Computed values

Within PET-OMat-S (machine-learned potential), tin substituting for zinc (8-fold site) in tetragonal Au5AgZn4 in P4/mmm, #123 (1-in-16 replacement) is found to have a ΔE_sub of 0.83 eV. Within HSE06 hybrid DFT, Sc substituting for Ag in Ag2O3 in Fdd2 (1 in 12) is found to have a ΔE_sub of -9.37 eV. Within r2SCAN meta-GGA, selenium substituting for oxygen (site 1 of 2) in nine-layer rhombohedral barium ruthenate (1-in-18 replacement) is found to have a ΔE_sub of 3.90 eV. Within DFT (PBEsol), vanadium substituting for tantalum in tetragonal sodium tetrathiotantalate in I-42m, #121 (1-in-5 replacement) is found to have a ΔE_sub of 0.88 eV. Within HSE06 hybrid DFT, tin substituting for silicon in tetragonal HfNi2Si2 in I4/mmm, #139 (1-in-10 replacement) (remark: doubtful: it includes the strain energy of another functional's geometry) is found to have a ΔE_sub of 2.01 eV. Silver substituting for nickel in monoclinic Ca3PtPd2Ni6 in C2/m, #12 (1-in-18 replacement) was studied in PET-OMat-S (machine-learned potential), where its ΔE_sub equals 0.15 eV. As substituting for Si in Ta4SiSe8 in F-43m (1 in 4) was studied in SevenNet-0 (machine-learned potential), where its ΔE_sub equals 0.72 eV. Potassium substituting for barium (14-fold site) in hexagonal Ba4SrInAl5 in P-6m2, #187 (1-in-12 replacement) was studied in DFT (PBEsol) (remark: doubtful), where its ΔE_sub equals 1.15 eV. Arsenic substituting for sulfur (site 1 of 3) in trigonal MgZn5S3Te3 in P3m1, #156 (1-in-9 replacement) was studied in r2SCAN meta-GGA, where its ΔE_sub equals 1.94 eV. Within SevenNet-0 (machine-learned potential), Si substituting for Al in CaAl2Se4 in Cccm (1 in 12) is found to have a ΔE_sub of 1.08 eV. Within DFT (PBEsol), silver substituting for copper in trigonal AuCu in P-3m1, #164 (1-in-18 replacement) is found to have a ΔE_sub of -0.08 eV. Within r²SCAN+D3(BJ)-ATM, Se substituting for Ge (6-fold site) in titanite-type CaGe2O5 in C2/c (1 in 8) is found to have a ΔE_sub of 5.04 eV.